Simulation summary

Task: estimate the r2SCAN+SOC result for Sn substituting for Ta (site 2 of 2) in 4Hb-TaS2 (P63/mmc) (1 in 12).
Answer: density of states within about 0.4 eV of the Fermi level 0.492 states/eV per atom

Q: What does optB88-vdW give for a Re dopant on a W site (site 1 of 2) in tetragonal TaW$_4$Si$_{10}$ (#139) (25% Re)?
A: The density of states within about 0.4 eV of the Fermi level is 0.233 states/eV per atom.

Task: estimate the SG4 result for monoclinic Sc$_3$Pt$_2$Al (#12).
Answer: density of states within about 0.4 eV of the Fermi level 0.636 states/eV per atom

Task: estimate the DFT (PBEsol) result for an Au dopant on a Ti site in MoSi2-type Ti$_2$Pd (1 in 18).
Answer: density of states within about 0.4 eV of the Fermi level 0.919 states/eV per atom

Q: What does SCAN+rVV10 give for a neutral S vacancy (site 3 of 3) in monoclinic NbPtS$_3$Se (#6) (24-atom cell)?
A: The density of states within about 0.4 eV of the Fermi level is 0.162 states/eV per atom.

Task: estimate the hybrid DFT (HSE06) result for triclinic Co$_8$Al$_3$Si$_5$ (#1).
Answer: density of states within about 0.4 eV of the Fermi level 0.103 states/eV per atom, spin polarisation near the Fermi level 92.76 % and largest spin moment on one atom 0.937 μB

Task: estimate the r2SCAN+rVV10 result for Au substituting for Pd in SrCa2Pd2 (P4/mbm) (1 in 12).
Answer: density of states within about 0.4 eV of the Fermi level 0.419 states/eV per atom

Q: What does r2SCAN+D3(BJ)-ATM give for a S dopant on a Se site (site 2 of 2) in orthorhombic La$_4$SbSe$_3$ (#47) (1 in 12)?
A: The density of states within about 0.4 eV of the Fermi level is 0.565 states/eV per atom.

Task: estimate the MS0 result for Cl substituting for Se in Sc2Se (P63/mmc) (1 in 8).
Answer: density of states within about 0.4 eV of the Fermi level 1.215 states/eV per atom

Q: What does DFT (r2SCAN) give for a Na dopant on a Ca site in cubic Ca$_3$InO (#221) (16.7% Na)?
A: The density of states within about 0.4 eV of the Fermi level is 0.461 states/eV per atom.

Task: estimate the DFT (r2SCAN) result for triclinic Ca$_2$Rh$_2$In$_7$Sn (#1) (close pair).
Answer: density of states within about 0.4 eV of the Fermi level 0.239 states/eV per atom

Task: estimate the DFT (PBEsol) result for Ta4CrCo7 (Cm) (close pair).
Answer: density of states within about 0.4 eV of the Fermi level 1.323 states/eV per atom and interaction energy of the pair (negative for attraction) -0.012 eV

Task: estimate the HISS result for monoclinic Y$_6$Ta$_{12}$ON$_{23}$ (#8).
Answer: density of states within about 0.4 eV of the Fermi level 0.125 states/eV per atom

Q: What does DFT (r2SCAN) give for monoclinic TiNi$_3$Si$_8$ (#12)?
A: The density of states within about 0.4 eV of the Fermi level is 0.359 states/eV per atom.

Task: estimate the DFT (r2SCAN) result for Hf substituting for Zr in MgZrPtAg (F-43m) (1 in 8).
Answer: density of states within about 0.4 eV of the Fermi level 0.592 states/eV per atom

Task: estimate the DFT (PBEsol) result for a neutral Au-on-La antisite in La2Au6Al (P-3m1) (27-atom cell).
Answer: density of states within about 0.4 eV of the Fermi level 0.398 states/eV per atom

Task: estimate the DFT (PBEsol) result for orthorhombic Nb$_3$CoRu$_2$Si$_3$ (#38).
Answer: density of states within about 0.4 eV of the Fermi level 0.749 states/eV per atom

Q: What does DFT (r2SCAN) give for tetragonal SrAcFeO$_4$ (#107)?
A: The density of states within about 0.4 eV of the Fermi level is 0.142 states/eV per atom, the spin polarisation near the Fermi level is -56.89 % and the largest spin moment on one atom is 3.871 μB.

Task: estimate the hybrid DFT (HSE06) result for Pb substituting for Ag in BeAg2SnTe4 (I-42m) (1 in 8) (remark: doubtful: the average over energy may be far from the value at the Fermi level itself, and can even change the other way).
Answer: density of states within about 0.4 eV of the Fermi level 0.154 states/eV per atom

Q: What does DFT (r2SCAN) give for a neutral La vacancy in La3Y2Sn3 (P63/mcm) (32-atom cell)?
A: The density of states within about 0.4 eV of the Fermi level is 0.846 states/eV per atom.

Task: estimate the optB88-vdW result for neutral antisite Sr on the Mg sublattice in cubic Sr$_6$Mg$_2$N (#225) (36-atom cell).
Answer: density of states within about 0.4 eV of the Fermi level 0.958 states/eV per atom

Task: estimate the DFT (PBEsol) result for Cd substituting for In in Mg2NbIn (P4/mmm) (1 in 8).
Answer: density of states within about 0.4 eV of the Fermi level 0.419 states/eV per atom

Q: What does DFT (PBEsol) give for monoclinic SrMgZn$_2$Ga$_2$ (#12)?
A: The density of states within about 0.4 eV of the Fermi level is 0.398 states/eV per atom.

Task: estimate the DFT (PBEsol) result for a neutral Ba vacancy (next to 10 Ba and 2 Ca) in cubic ordered Ba$_{0.875}$Ca$_{0.125}$ (#225) (32-atom cell).
Answer: density of states within about 0.4 eV of the Fermi level 1.707 states/eV per atom

Task: estimate the WC result for neutral antisite Ca on the La sublattice in tetragonal Ca$_2$La$_2$Ru (#123) (30-atom cell).
Answer: density of states within about 0.4 eV of the Fermi level 0.913 states/eV per atom

Q: What does rev-vdW-DF2 give for a sheet of TaMoS2Te2?
A: The density of states within about 0.4 eV of the Fermi level is 0.623 states/eV per atom.

Task: estimate the rMS-RPBEl result for tetragonal ScZrAl (#107).
Answer: density of states within about 0.4 eV of the Fermi level 0.791 states/eV per atom

Task: estimate the DFT (r2SCAN) result for a neutral C vacancy (site 4 of 5) in rhombohedral Ta$_3$TiVC$_5$ (#160) (40-atom cell) (remark: doubtful: the cells may differ in a second way, such as a distortion that only some of them made, so their differences needn't come from the stated change).
Answer: density of states within about 0.4 eV of the Fermi level 0.348 states/eV per atom

Q: What does DFT (PBEsol) give for Ta substituting for Nb in NbVInC (P-3m1) (1 in 8)?
A: The density of states within about 0.4 eV of the Fermi level is 0.582 states/eV per atom.

Q: What does DFT (PBEsol) give for a neutral Sc vacancy (16-fold site) in rhombohedral ScFe$_3$ (#166) (36-atom cell)?
A: The density of states within about 0.4 eV of the Fermi level is 1.030 states/eV per atom, the spin polarisation near the Fermi level is -5.91 %, the net spin moment of the cell is 40.23 μB and the largest spin moment on one atom is 1.865 μB.

Q: What does hybrid DFT (HSE06) give for a neutral Cu vacancy in CoCuSnBi (P3m1) (36-atom cell)?
A: The density of states within about 0.4 eV of the Fermi level is 0.453 states/eV per atom.

Q: What does DFT (r2SCAN) give for monoclinic Ga$_4$N$_2$PAs (#8)?
A: The density of states within about 0.4 eV of the Fermi level is 0.080 states/eV per atom.